Simulation summary

Compound  Method  Remark  ΔE_sub of S relative to the most stable S state there [eV]  Energy of the S–vacancy complex on Cu sites above the most stable S configuration there [eV]  ΔE_int for S (interstitial or interstitialcy, relative to the most stable S state there) [eV]
S diffusion along the Σ13 (320)[001] symmetric tilt grain boundary in fcc Cu  PBEsol  the same calculation in r2SCAN missed its lab check  0.00  0.17  0.22